[WC] AgGaSeTe (space group Cc), at 3 GPa: calculated Eg (direct) = 0.358 eV
[SevenNet-0 (machine-learned potential)] WNi3Ga2 (space group P4/mmm) (remark: doubtful: it relaxed to a cell whose proportions differ from the given one's by over 8%): E_form = -0.24 eV atom⁻¹